First-principles data

Formula; Symmetry; Theory; V/N [Å³ per atom]
tetragonal Hf4 N3; I4/mmm, No. 139; PET-OMat-S (machine-learned potential); 13